Computed values

We ran ωB97X-D3(BJ) on gaseous Pt(CO)3(PMe3)⁺ (doublet, cation of: tricarbonyl(trimethylphosphine)platinum) and found that its shortest central atom–ligand distance d(Pt–C) is 1.973 angstrom, its longest center-to-ligand Pt–C distance is 2.026 angstrom, its Pt–P separation is 2.338 angstrom, its smallest C–Pt–C valence angle is 96 °, its widest angle at platinum between two Pt–C bonds is 153 ° and its minimum C-Pt-P angle is 90 °.